DFT results

With r2SCAN, we obtain for CoMn4Sb4 in No. 12 an enthalpy of formation of -0.14 eV/atom.